Compound, Symmetry, Functional, Result
CaMg14CrO16, "Pmmm, No. 47", r2SCAN+U shifted to the HSE06 gap, calculated energy difference ΔE (absorption onset minus band gap) 0.94 eV; photon energy at which the direct absorption coefficient reaches 10 μm⁻¹ 3.07 eV; α_direct at λ = 589 nm 0.00 per μm; limiting efficiency of a 0.5-micrometre-thick solar cell based on the direct absorption spectrum 1.4 %
CsRbSrF4, "I4mm, No. 107", r2SCAN shifted to the HSE06 gap, long-wavelength limit of the optical refractive index n_∞ 1.44; ε_∞ 2.08; refractive index at 589 nm 1.45; optical birefringence (λ → ∞) 0.006; Δn(589 nm) 0.006; ν_d 86
RbKNaH3, "P21/m, No. 11", r2SCAN, E_f -0.26 eV/atom
LuRuGa2, "P21/m, No. 11", r2SCAN, real part of the dielectric function at 633 nm 2.2; imaginary permittivity ε″ at 633 nm 20
C16H12Cl2OS, "P21, No. 4", r2SCAN+rVV10, energy separation ΔE to the next valence band 0.11 eV
Ca2AsP, "P-6m2, No. 187", r2SCAN+rVV10, hull distance 17 meV per atom; cohesive energy 4.03 eV/atom; calculated density 3.10 g/cm3
C20H30N4O10, "P-1, No. 2", HSE06, calculated E_g 4.53 eV
Zn7GaAl4, "P-3m1, No. 164", r2SCAN, E_f 0.04 eV/atom